DFT results

## amorphous TiO2 with 4.1 OH/nm², MoCl5 adsorbed on a full inhibitor layer of aniline (bound by aniline + OH* → C6H6N* + H2O; 2.7 per nm²), 1.46 nm² slab cell, gas phase at 10 Pa
transition-state theory on r²SCAN+rVV10 results
remark: not checked against measurements; its electronic state is in doubt; one patch of a glass that a learned potential made; with estimated vibrations
log10(equilibrium coverage) of the molecularly adsorbed species at 400 °C, as a fraction of sites and with reactions neglected: -3.1

## α-cristobalite SiO2(101) surface with 4.9 single silanol groups per nm², band of the O-H stretch of hydrogen-bonded OH bonded to Si (the highest in wavenumber of 3 such; one mode per cell) at the reacting site after the step O-H* + Si(nPr)(OMe)3 → O-Si(nPr)(OMe)2* + MeOH, in-plane cell area of 1.6 nm²
rev-vdW-DF2 results
remark: the product may have lower forms
average interatomic distance in the bonds that stretch: 0.985 angstrom

## rutile germanium dioxide, Y atom occupying a Ge lattice site, lowest-energy configuration for each charge state
DD-r²SCAN results
remark: the supercell may bias an open shell's anisotropy; not checked against measurements
lowest principal value of the elastic dipole tensor for q = +1, EF = E_VBM (positive = expansive): 24.6 eV
intermediate principal value of the force dipole tensor (elastic dipole, positive for dilation of the crystal) in the +1 charge state, EF at the valence band top: 30.4 eV
elastic dipole tensor, max. principal value (q = +1, EF at VBM, > 0 for expansion): 39.8 eV

## bare Si(100), with buckled dimers (p(2×2)), reaction Si2H6 → SiH3* + SiH3*, 1.18 nm² cell, gas at 10 Pa
transition-state theory on rev-vdW-DF2//r²SCAN+rVV10 results
remark: this method missed its lab check on sticking probabilities; a lower path may exist; an approximate top, which may be no true saddle
log10 k_fwd (k_fwd in s⁻¹, adsorbed reactant) at 250 °C: 6.5

## low-density amorphous InGaZnO4 (5.53 g/cm³), Zn atom (bonded to 4 O; to 3 O without the defect; 2.18 Å from the defect) at an O vacancy (charge +2; the missing O was bonded to 1 Ga and 2 Zn; nearest metals Zn at 2.2 Å, Ga at 2.3 Å, Zn at 2.5 Å, Zn at 3.1 Å and Ga at 3.7 Å)
r²SCAN results
remark: not checked against measurements; a learned potential made the glass; without the cell's charged background, about 0.2 eV higher per unit of positive charge; with the core hole its sign may differ
Zn 1s binding energy shift in the initial-state approximation, relative to the Zn mean in the pristine film: 0.76 eV
Zn 1s binding energy shift in the initial-state approximation, relative to the same atom without the defect: 0.69 eV

## the gas-phase dissociative ionization e⁻ + S2Cl2 → SSCl⁺ + Cl + 2 e⁻, parent molecule: disulfur dichloride
CCSD(T)//ωB97X-D3(BJ) results
remark: not checked against measurements
thermodynamic threshold (T = 0 K): 11.12 eV

## zinc-blende SiGe, defect pair of a P atom occupying a Ge lattice site and a Sb atom occupying a Si lattice site, ordered phase of the alloy, minimum-energy defect configuration at each q
r²SCAN results
remark: not checked against measurements
defect relaxation volume for q = 0: 9.7 Å3
strain derivative of the formation energy in charge state 0 under tensile biaxial strain in the (001) plane: -66 meV/%
strain sensitivity of the defect formation energy under [110] uniaxial tensile stress, signed minimum over orientations (q = 0): -69 meV/%
highest slope of formation energy vs. tensile strain among defect orientations, uniaxial stress along [110], charge 0: 5 meV/%

## bare NiAl(110), N atom (bonded to 2 C and Zr, and to Al of the surface; one of 2 alike) of intact adsorbed Zr(NMe2)4, coverage 1.08 per nm²
r²SCAN ΔSCF on r²SCAN+rVV10 geometries results
remark: its lab check passed, but had no case like this
binding energy of the N 1s photoemission line (zero at the Fermi level, calibrated using one measured line): 398.09 eV